Calculated properties

When GaAl(PO4)2 in C2 is calculated with HSE06, the theoretical Eg is 7.0 eV. We ran r²SCAN on rhombohedral Fe6ZrGe4 in R-3m and found that its B0 is 148 GPa. When the CrB-type VB (111) surface is calculated with r²SCAN, the surface energy per unit area is 3.5 J/m². We ran HSE06 on MgAl2GeN4 in I-42m and found that its theoretical Eg is 4.7 eV.